Simulation summary

DFT-PBEsol gives the (11-20) surface plane of LiNbO3-type ReLiO<sub>3</sub> (10.1-Å-thick slab) a density of states within about 0.2 eV of the Fermi energy of 0.431 states/eV per atom.
DFT (r2SCAN) predicts that the (110) surface of Hf3Se [I-4] (15.3 Å film) has a density of states within about 0.2 eV of the Fermi energy of 0.745 states/eV per atom.
r2SCAN+SOC predicts that the (101) surface of NbAu4 [I4/mmm] (11.4 Å film) has a density of states within about 0.2 eV of the Fermi energy of 0.540 states/eV per atom.
DFT (r2SCAN) predicts that the (100) surface plane of Pd<sub>7</sub>Ti<sub>3</sub> [#12] (6.9-Å-thick slab) has a density of states within about 0.2 eV of the Fermi energy of 0.769 states/eV per atom.